Simulation summary

formula  space group  functional  result
NbSn$_2$PtSe$_8$  P2/m, no. 10  optPBE-vdW  mean atomic volume 26.1 A^3/atom
ZrPtSi$_2$  R-3m, no. 166  GGA-PBEsol  N(E) within ~0.2 eV of E$_F$ 0.229 states/eV per atom; Fermi velocity averaged over the Fermi surface 5.880 10⁵ m/s; shear modulus (VRH average) 60.06 GPa; Young's modulus (Voigt–Reuss–Hill average) 160.3 GPa; stiffness matrix element C11 287.6 GPa; stiffness matrix element C12 144.1 GPa
TaVNbRu  P4mm  GGA-PBEsol  heat of formation -0.20 eV atom⁻¹
Co$_2$NiAl  P4/mmm, no. 123  r2SCAN+SOC  net magnetization 0.78 μ_B/atom